Task: estimate the HSE06 result for a silver-for-zinc substitution next to a nitrogen-for-oxygen substitution (Ag$_\text{Zn}$–N$_\text{O}$) in wurtzite ZnO (charge +3, spin 1/2, about Cs symmetry, nucleus: Ag with 2 O at 2.00 Å and 1 N at 2.04 Å, part of the defect, 2.04 Å from the atom with the most spin) (remark: transition-metal guests' couplings missed their lab check; the orbital term is left out, and may be large).
Answer: isotropic ¹⁰⁷Ag hyperfine coupling a -10.2 MHz and axial ¹⁰⁷Ag hyperfine coupling b (A∥ = a + 2b) 6.40 MHz